## third transition state in the aqueous oxidation of the Si-H bond of SiH(OH)2-H by peracetic acid, 3 further explicit waters, etchant at 1 mol/L, multistep oxidation; at this point: H-O forms, Si-H breaks and O-O breaks
ωB97M-V/SMD//B3LYP-D4 results
Wiberg bond order (WBO) of the silicon–hydrogen bond to the leaving group: 0.59
IAO-derived charge of the silicon center: 1.43 e
charge of the departing H atom in the intrinsic atomic orbital basis: -0.21 e

## third transition state in the aqueous cleavage of the Si-H bond of SiH2(NH2)-H (a cluster model of hydrogen-rich nitride or polysilazane) by HF2⁻, 3 further explicit waters, etchant at 1 mol/L, associative path; at this point: Si-H breaks
ωB97M-V/SMD//B3LYP-D4 results
Wiberg bond order (WBO) of the silicon–hydrogen bond to the leaving group: 0.15
IAO-derived charge of the silicon center: 1.37 e
charge of the departing H atom in the intrinsic atomic orbital basis: -0.52 e

## third transition state in the aqueous cleavage of the Si-H bond of Si(SiH3)2F-H (a cluster model of silicon) by NH2O⁻, 3 further explicit waters, etchant at 1 mol/L, associative path; at this point: Si-H breaks and H transfer
ωB97M-V/SMD//B3LYP-D4 results
Wiberg bond order (WBO) of the silicon–hydrogen bond to the leaving group: 0.32
IAO-derived charge of the silicon center: 1.12 e
charge of the departing H atom in the intrinsic atomic orbital basis: -0.23 e

## the first transition state in the aqueous cleavage of the Si-H bond of SiH2(NH2)-H (a cluster model of hydrogen-rich nitride or polysilazane) by OH⁻, 3 further explicit waters, etchant at 1 mol/L, associative path; at this point: Si-O forms
ωB97M-V/SMD//B3LYP-D4 results
Wiberg bond order (WBO) of the silicon–hydrogen bond to the leaving group: 0.90
IAO-derived charge of the silicon center: 0.94 e
charge of the departing H atom in the intrinsic atomic orbital basis: -0.20 e
Wiberg bond index of the forming Si–O bond: 0.08

## second transition state in the aqueous cleavage of the Si-H bond of SiH(GeH3)2-H (a cluster model of SiGe) by HF2⁻ with NH4⁺, 3 further explicit waters, etchant at 1 mol/L, its parts already together, associative path; at this point: Si-H breaks and H transfer
ωB97M-V/SMD//B3LYP-D4 results
Wiberg bond order (WBO) of the silicon–hydrogen bond to the leaving group: 0.35
IAO-derived charge of the silicon center: 0.65 e
charge of the departing H atom in the intrinsic atomic orbital basis: -0.27 e

## intermediate in the aqueous oxidation of the Si-H bond of Si(SiH3)(OH)2-H (a cluster model of silicon) by H2O2 with HF, 3 further explicit waters, etchant at 1 mol/L, its parts already together, multistep oxidation; at this point: adduct
ωB97M-V/SMD//B3LYP-D4 results
Wiberg bond order (WBO) of the silicon–hydrogen bond to the leaving group: 0.85
IAO-derived charge of the silicon center: 1.24 e
charge of the departing H atom in the intrinsic atomic orbital basis: -0.22 e

## first transition state in the aqueous oxidation of the Si-H bond of Si(OH)3-H by H2SO5, 3 further explicit waters, etchant at 1 mol/L, its parts already together, multistep oxidation; at this point: Si-O forms and 2 H transfers
ωB97M-V/SMD//B3LYP-D4 results
Wiberg bond order (WBO) of the silicon–hydrogen bond to the leaving group: 0.83
IAO-derived charge of the silicon center: 1.68 e
charge of the departing H atom in the intrinsic atomic orbital basis: -0.21 e
Wiberg bond index of the forming Si–O bond: 0.17

## second transition state in the aqueous oxidation of the Si-H bond of Si(SiH3)2(OH)-H (a cluster model of silicon) by H2O2 with HCl, 3 further explicit waters, etchant at 1 mol/L, its parts already together, multistep oxidation; at this point: H transfer
ωB97M-V/SMD//B3LYP-D4 results
Wiberg bond order (WBO) of the silicon–hydrogen bond to the leaving group: 0.93
IAO-derived charge of the silicon center: 0.59 e
charge of the departing H atom in the intrinsic atomic orbital basis: -0.13 e

## the first transition state in the aqueous cleavage of the Si-H bond of SiF3-H by water (helped by H3PO4), 3 further explicit waters, etchant at 1 mol/L, associative path; at this point: Si-O forms and H transfer
ωB97M-V/SMD//B3LYP-D4 results
Wiberg bond order (WBO) of the silicon–hydrogen bond to the leaving group: 0.86
IAO-derived charge of the silicon center: 1.81 e
charge of the departing H atom in the intrinsic atomic orbital basis: -0.19 e
Wiberg bond index of the forming Si–O bond: 0.22

## third intermediate in the aqueous oxidation of the Si-H bond of SiF3-H by H2O2 with F⁻, 3 further explicit waters, etchant at 1 mol/L, its parts already together, multistep oxidation; at this point: adduct
ωB97M-V/SMD//B3LYP-D4 results
Wiberg bond order (WBO) of the silicon–hydrogen bond to the leaving group: 0.83
IAO-derived charge of the silicon center: 1.75 e
charge of the departing H atom in the intrinsic atomic orbital basis: -0.25 e
Si-O Wiberg bond order (new bond): 0.63

## intermediate in the aqueous cleavage of the Si-H bond of Si(SiH3)2(OH)-H (a cluster model of silicon) by HF with H3O⁺, 3 further explicit waters, etchant at 1 mol/L, its parts already together, associative path; at this point: adduct
ωB97M-V/SMD//B3LYP-D4 results
Wiberg bond order (WBO) of the silicon–hydrogen bond to the leaving group: 0.93
IAO-derived charge of the silicon center: 0.69 e
charge of the departing H atom in the intrinsic atomic orbital basis: -0.13 e
Si-F Wiberg bond order (new bond): 0.48

## intermediate in the aqueous cleavage of the Si-H bond of SiH(GeH3)(OH)-H (a cluster model of SiGe) by water, 3 further explicit waters, in pure water, associative path; at this point: adduct
ωB97M-V/SMD//B3LYP-D4 results
Wiberg bond order (WBO) of the silicon–hydrogen bond to the leaving group: 0.85
IAO-derived charge of the silicon center: 1.12 e
charge of the departing H atom in the intrinsic atomic orbital basis: -0.21 e

## first transition state in the aqueous cleavage of the Si-H bond of Si(SiH3)3-H (a cluster model of silicon) by HF, 2 further explicit waters, etchant at 1 mol/L, associative path; at this point: Si-F forms and 2 H transfers
ωB97M-V/SMD//B3LYP-D4 results
Wiberg bond order (WBO) of the silicon–hydrogen bond to the leaving group: 0.87
IAO-derived charge of the silicon center: 0.42 e
charge of the departing H atom in the intrinsic atomic orbital basis: -0.17 e
Wiberg bond index of the forming Si–F bond: 0.33

## intermediate in the aqueous cleavage of the Si-H bond of Si(SiH3)2(OH)-H (a cluster model of silicon) by HF2⁻ with NH4⁺, 3 further explicit waters, etchant at 1 mol/L, its parts already together, associative path; at this point: adduct
ωB97M-V/SMD//B3LYP-D4 results
Wiberg bond order (WBO) of the silicon–hydrogen bond to the leaving group: 0.91
IAO-derived charge of the silicon center: 0.73 e
charge of the departing H atom in the intrinsic atomic orbital basis: -0.16 e
Si-F Wiberg bond order (new bond): 0.38